Calculated properties

- monoclinic hafnium oxide, Pb_Hf: DD-RSH-CAM nearest-neighbour Pb–O distance, charge state 0 2.08 angstrom, off-center distance of the Pb dopant, charge state 0 0.04 angstrom, nearest-neighbour Pb–O distance, charge state -2 2.22 angstrom, off-center distance of the Pb dopant, charge state -2 0.12 angstrom